DFT results

Within PET-OMat-S (machine-learned potential), InAl2GaAs2Sb2 in P1 is found to have a polycrystalline transverse sound velocity of 2.521 km s⁻¹ and a Debye temperature from elastic wave velocities of 274.3 K.

BaPt2Ag2Au in Cccm was studied in DFT (PBEsol), where its polycrystalline transverse sound velocity equals 1.851 km s⁻¹ and its Debye temperature from elastic wave velocities equals 226.4 K.

La2FeRuGe2 in P-4m2 (1/1 SL) was studied in DFT (PBEsol), where its polycrystalline transverse sound velocity equals 2.163 km s⁻¹ and its Debye temperature from elastic wave velocities equals 262.1 K.

ZnCdAs4 in F222 (1/1 SL) was studied in DFT (PBEsol), where its polycrystalline transverse sound velocity equals 2.051 km s⁻¹ and its Debye temperature from elastic wave velocities equals 240.6 K.

Ca2ZnCdP2 in Cm (1/1 SL) was studied in DFT (PBEsol), where its polycrystalline transverse sound velocity equals 2.773 km s⁻¹ and its Debye temperature from elastic wave velocities equals 328.3 K.

SrMgPH in P-6m2 was studied in DFT (PBEsol), where its polycrystalline transverse sound velocity equals 3.279 km s⁻¹ and its Debye temperature from elastic wave velocities equals 413.1 K.

Within DFT (PBEsol), Zr2PdAuGa2 in P-6m2 (1/1 SL) is found to have a polycrystalline transverse sound velocity of 2.482 km s⁻¹ and a Debye temperature from elastic wave velocities of 320.4 K.

MnCrB4 in P6/mmm (2 + 2 superlattice) was studied in DFT-LDA (remark: doubtful), where its polycrystalline transverse sound velocity equals 5.760 km s⁻¹ and its Debye temperature from elastic wave velocities equals 987.0 K.

Within DFT (PBEsol), CsRbCaMgSb2 in Pmm2 (1/1 SL) is found to have a polycrystalline transverse sound velocity of 1.675 km s⁻¹ and a Debye temperature from elastic wave velocities of 165.8 K.

Within DFT (PBEsol), YLuBi2O8 in C2 (1/1 SL) is found to have a polycrystalline transverse sound velocity of 2.585 km s⁻¹ and a Debye temperature from elastic wave velocities of 367.9 K.

Within DFT (PBEsol), Sn2Sb2O4ICl in Amm2 (remark: doubtful: it relaxed to a cell whose proportions differ from the given one's by over 8%) is found to have a polycrystalline transverse sound velocity of 2.063 km s⁻¹ and a Debye temperature from elastic wave velocities of 254.9 K.